Calculated properties

β-TiCu4 by r2SCAN => modulus of rigidity (G) 57.2 GPa, modulus of elasticity 153 GPa, transverse contraction ratio 0.34, mass density 8.13 g/cm³, incompressibility K 160 GPa, universal anisotropy 0.70
YbCuSb2 (P4/nmm) by r2SCAN => modulus of rigidity (G) 27.1 GPa, modulus of elasticity 70.7 GPa, transverse contraction ratio 0.30, mass density 8.75 g/cm³, incompressibility K 59.1 GPa, universal anisotropy 0.82